Simulation summary

crystal; case; theory; remark; result
Si(100)-2×1:H, with a single H on every dimer atom; reaction Si-H* + HfI4 → Si-HfI3* + HI, simulation cell cross-section 1.18 nm²; HSE06-D3(BJ)//r2SCAN+rVV10; r2SCAN+rVV10 missed its lab check on barriers; "energy barrier with respect to the adsorbed state 1.49 eV; ΔE‡ relative to the separated reactants 0.65 eV"
α-cristobalite SiO2(101) terminated by 4.9 non-geminal single silanol groups per nm²; "reaction O-AlCl2* + H → O-AlCl* + HCl (ligand's removal by a hydrogen atom; following O-H* + AlCl3 → O-AlCl2* + HCl; the grafted Al is bonded to one O and one OH of the surface), periodic surface cell, 1.63 nm²"; ωB97M-V//r2SCAN+rVV10; not checked against measurements; "activation energy with respect to the adsorbed reactant 1.21 eV; ΔE_TS with reactants at infinite separation as reference 1.25 eV; backward barrier from the adsorbed products 0.54 eV; maximum uphill energy along the full pathway through desorption, from any state to any later one 1.25 eV"
otherwise H-covered Si(001)-2×1, with one Ge atom in the nearest like top site that isn't bonded to the site; reaction Cl* + H* → HCl(g) (recombinative desorption) at the two atoms of one dimer (Si-Cl and Si-H), 2.36 nm² cell; rev-vdW-DF2//r2SCAN+rVV10; "r2SCAN+rVV10 missed its lab check on barriers; a lower path may exist; no saddle was found"; activation energy barrier (E_a) 2.82 eV
F-covered monoclinic HfO2(-111), 18.3 F atoms/nm²; ligand transfer F* + AlCl3 → Cl* + AlFCl2, which hands Cl to a top Hf atom (originally bonded to 5 F and 3 O), 1.31 nm^2 surface supercell; rev-vdW-DF2//r2SCAN+rVV10; "r2SCAN+rVV10 missed its lab check on barriers; no saddle was found; other bonds change too; the starting site has a lower form; the surface is metastable, as it has a lower form"; reaction barrier with respect to the adsorbed reactant 1.28 eV